Simulation summary

crystal & symmetry & system & theory & energy relative to the unstrained cell [meV/atom] & uniaxial stress, positive in tension [GPa] \\
\hline
Sr₂TiNbO₆ & P4/mmm, #123 & +0.5% strain applied along the [100] axis & PET-MAD-S 1.6 (machine-learned potential) & 0.298 & 1.513 \\